monoclinic Cu3GaAl2Se6 in C2, monoclinic | DFT-r2SCAN (remark: signs depend on the cell's orientation) | piezoelectric polarisation per unit strain, e34 0.03 C/m2 | piezoelectric polarisation per unit strain, e36 0.02 C/m2
monoclinic Zn2MnTa2O8 in C2/c, monoclinic, for T = 300 K | r2SCAN+U | κph ∥ a 3.2 W/m·K | κ_lat (b axis) 3.7 W/m·K | lattice thermal conductivity along [001] 5.3 W/m·K
orthorhombic In2SnTeO8 in Cmmm, orthorhombic, for T = 300 K | DFT-r2SCAN | lattice thermal conductivity along the a axis within a single 100 nm grain 14 W/m·K | single-grain lattice thermal conductivity κl (b axis, 100 nm grain) 8.0 W/m·K | intragranular κ_lat along the c axis (grain size 100 nm) 15 W/m·K
monoclinic ZnInGaTe2Se2 in C2, monoclinic, electrons | HSE06 + SOC | maximum power factor per unit relaxation time (PF/τ) at 300 K 3.6 ×10¹⁰ W/(m K² s) | maximum power factor per unit relaxation time (PF/τ) at 600 K 10 ×10¹⁰ W/(m K² s) | maximum power factor per unit relaxation time (PF/τ) at 900 K 20 ×10¹⁰ W/(m K² s)
monoclinic terbium calcium oxyborate (Ca4TbO(BO3)3) in Cm, monoclinic | DFT-r2SCAN | largest longitudinal component of the piezoelectric stress tensor in any direction 0.90 C/m2 | maximum longitudinal piezoelectric strain constant 7.6 pC/N | largest shear piezoelectric strain coefficient 13.9 pC/N | absolute hydrostatic piezoelectric constant dh 2.7 pC/N | maximum longitudinal piezoelectric voltage coefficient g33* 72.7 mV m/N | maximum thickness-mode electromechanical coupling coefficient k_t² 4.4 %
trigonal Ba2Zn2O2TeSe in P3m1, trigonal | DFT-r2SCAN | band center of the strongest IR absorption 279 cm^-1 | intensity of the strongest infrared line 1601 km/mol | total intensity of the IR-active modes 3464 km/mol | highest longitudinal-optic (LO) polar mode frequency 586 cm^-1
trigonal LiPdGaF6 in P-31c, trigonal, for T = 600 K | DFT-r2SCAN | lattice thermal conductivity κL 2.9 W/m·K | κL (isotopically pure) 2.9 W/m·K | lattice contribution to the thermal conductivity with 100 nm grains 2.4 W/m·K | phonon thermal diffusivity 0.83 mm²/s | ρc_v 3.47 MJ/(m³ K) | mode-heat-capacity-weighted average anharmonic linewidth as a percentage of frequency 7.6
orthorhombic ErPdAl in Pnma, orthorhombic | DFT-r2SCAN | phonon cutoff energy 37 meV